Simulation summary

H adatom on Mo(110) already carrying 10.7 CO species/nm², surface cell area 1.12 nm² / rev-vdW-DF2 / net Bader charge on the adsorbate -0.37 e / work function change on adsorption 0.00 eV / highest harmonic wavenumber of the adsorbate 1271 cm-1
SiF4 adsorbed on fluorinated bixbyite Y2O3(111) with 3.1 bridging F per nm², molecular adsorption, coverage 0.52 nm⁻² / r2SCAN+rVV10 / net Bader charge on the adsorbate -0.08 e / vacuum level shift on adsorption 0.50 eV
pyridine adsorbed on fluorinated monoclinic ZrO2(001), with 7.5 bridging F per nm², molecular adsorption, coverage 0.93 nm⁻² / r2SCAN+rVV10 / net Bader charge on the adsorbate 0.11 e / vacuum level shift on adsorption -1.19 eV
Al(acac)(CH3) adsorbed on Al/Cu-terminated η2-CuAl(001) (axes b < c < a), acac: acetylacetonate / rev-vdW-DF2 / net Bader charge on the adsorbate -1.06 e / work function change on adsorption (one adsorbate per 1.23 nm²) -0.22 eV / highest harmonic wavenumber of the adsorbate 3064 cm-1
Ru(chd)(CO)3 adsorbed on Al-terminated RuAl(100) precovered with 1.2 chd per nm², 1.61 nm² cell, chd: 1,3-cyclohexadiene / rev-vdW-DF2 / net Bader charge on the adsorbate -1.79 e / work function change on adsorption 0.11 eV / highest harmonic wavenumber of the adsorbate 3094 cm-1
(CH3)3CNH2 adsorbed on Ru(0001) precovered with 1.3 dmbd per nm², 1.59 nm² cell, dmbd: 2,3-dimethylbutadiene / rev-vdW-DF2 / net Bader charge on the adsorbate 0.07 e / work function change on adsorption -0.46 eV / highest harmonic wavenumber of the adsorbate 3322 cm-1
C2H6/chlorinated rutile-TiO2(110) (Cl_t 2.6 nm⁻², Cl_br 2.6 nm⁻²), molecular adsorption, coverage 0.87 nm⁻² / r2SCAN+rVV10 / net Bader charge on the adsorbate 0.03 e / vacuum level shift on adsorption -0.26 eV
SiH3 adsorbed on Rh(211) precovered with 5.6 Cl per nm², 1.07 nm² cell / rev-vdW-DF2 (remark: an adsorbed state may be short-lived) / net Bader charge on the adsorbate 0.67 e / work function change on adsorption -0.17 eV / highest harmonic wavenumber of the adsorbate 1676 cm-1
atom of iodine bound to the silicon-terminated (110) face of Mo3Si already covered with 7.4 bromine atoms per square nanometer, surface cell area 1.35 nm² / rev-vdW-DF2 (remark: the layer rearranges into a higher form than its reference, and a lower one may exist) / net Bader charge on the adsorbate -0.27 e / work function change on adsorption -0.05 eV / highest harmonic wavenumber of the adsorbate 126 cm-1
RuCp2 adsorbed on Pt(111), with a quarter layer of O in fcc hollows (2×2), molecular adsorption, coverage 0.94 nm⁻² / r2SCAN+rVV10 (remark: the program warned about an electronic state; partly dissociated, with a bond stretched by over 18%; a bond of the surface opens) / net Bader charge on the adsorbate 1.12 e / work function change on adsorption -1.82 eV
SiH4/CoSi(100) adsorption system (Co/Si-terminated, precovered with 13.7 Si atoms nm⁻²), surface cell area 1.17 nm² / rev-vdW-DF2 / net Bader charge on the adsorbate -0.04 e / work function change on adsorption 0.00 eV / highest harmonic wavenumber of the adsorbate 2167 cm-1
atomic H on the (110) facet of NiAl terminated by both Al and Ni, precovered with 6.4 NH per square nanometre, surface cell area 0.94 nm² / rev-vdW-DF2 / net Bader charge on the adsorbate -0.45 e / work function change on adsorption -0.02 eV / highest harmonic wavenumber of the adsorbate 1186 cm-1
CF3CCHC(CF2)O adsorbed on Al/Cu-terminated θ-CuAl2(101) / rev-vdW-DF2 / net Bader charge on the adsorbate -2.86 e / work function change on adsorption (one adsorbate per 1.88 nm²) 0.44 eV / highest harmonic wavenumber of the adsorbate 3053 cm-1
AlHI adsorbed on Al-terminated D023-ZrAl3(110) / rev-vdW-DF2 / net Bader charge on the adsorbate -0.70 e / work function change on adsorption (one adsorbate per 1.47 nm²) 0.33 eV / highest harmonic wavenumber of the adsorbate 1234 cm-1
atomic Cl adsorbed on Ru/Si-terminated CsCl-type RuSi(110) precovered with 14.4 Si per nm², surface cell area 0.97 nm² / rev-vdW-DF2 (remark: the surface itself rearranges) / net Bader charge on the adsorbate -0.74 e / work function change on adsorption 0.49 eV / highest harmonic wavenumber of the adsorbate 316 cm-1
C2H6 on clean Cu(100), molecular adsorption, coverage 0.99 nm⁻² / r2SCAN+rVV10 / net Bader charge on the adsorbate -0.03 e / work function change on adsorption -0.30 eV
SiH2Cl2 adsorbed on fluorinated α-Al2O3(0001) with 5.1 terminal F and 5.1 bridging F per nm², molecular adsorption, coverage 0.73 nm⁻² / r2SCAN+rVV10 (remark: at best metastable, as a reacted form is lower in r2SCAN+rVV10) / net Bader charge on the adsorbate 0.05 e / vacuum level shift on adsorption -0.85 eV
atomic I on Ni2Si(100) (δ phase, axes b < a < c, Ni-terminated) precovered with 2.9 PF3 per square nanometre, surface cell area 1.05 nm² / rev-vdW-DF2 / net Bader charge on the adsorbate -0.20 e / work function change on adsorption 0.03 eV / highest harmonic wavenumber of the adsorbate 127 cm-1
atomic H on Al-terminated Al3Ta(110) with 21.5 H per nm² preadsorbed, surface cell area 1.4 nm² / rev-vdW-DF2 (remark: the layer rearranges into a higher form than its reference, and a lower one may exist; the layer is metastable) / net Bader charge on the adsorbate -0.82 e / work function change on adsorption 0.04 eV / highest harmonic wavenumber of the adsorbate 1175 cm-1
SiMe3Cl adsorbed on Si(100)-(2×1), with one Br on each dimer atom, coverage 0.85 per nm², intact / r2SCAN+rVV10 / net Bader charge on the adsorbate 0.00 e / vacuum level shift on adsorption -0.15 eV
CoCp(CO)2 adsorbed on bare In0.5Ga0.5As(110), molecular adsorption, coverage 0.69 nm⁻² / r2SCAN+rVV10 (remark: the alloy is an ordered stand-in) / net Bader charge on the adsorbate 0.13 e / vacuum level shift on adsorption -0.96 eV
H2O_ad on the NiSi(111) facet terminated by both Ni and Si and already bearing O adatoms at an areal density of 13.0 nm⁻², surface cell area 1.16 nm² / rev-vdW-DF2 (remark: the surface itself rearranges; the layer rearranges into a lower form than its reference; the layer has a lower arrangement that the search missed; may include a further rebuilding of the surface) / net Bader charge on the adsorbate -0.04 e / work function change on adsorption -0.40 eV / highest harmonic wavenumber of the adsorbate 2833 cm-1
MoF6 adsorption on the pristine TiN(111) slab with Ti termination, molecular adsorption, coverage 1.08 nm⁻² / r2SCAN+rVV10 (remark: the slab's magnetism is unchecked; the slab's magnetism is probably much exaggerated; at best metastable, as a reacted form is lower in r2SCAN+rVV10) / net Bader charge on the adsorbate -1.60 e / work function change on adsorption 1.12 eV / magnitude of the adsorbate's Hirshfeld spin moment 2.12 μB
adsorption structure of InCl3 on bare, non-hydroxylated m-HfO2(-111), molecular adsorption, coverage 0.76 nm⁻² / r2SCAN+rVV10 / net Bader charge on the adsorbate -0.10 e / vacuum level shift on adsorption 0.58 eV
SiH3 adsorbed on Si-terminated tetragonal MoSi2(112) precovered with 9.7 CO per nm², surface cell area 1.24 nm² / rev-vdW-DF2 (remark: the surface itself rearranges; the layer rearranges into a lower form than its reference; an adsorbed state may be short-lived; the layer has a lower arrangement that the search missed; may include a further rebuilding of the surface) / net Bader charge on the adsorbate 0.33 e / work function change on adsorption -0.20 eV / highest harmonic wavenumber of the adsorbate 2223 cm-1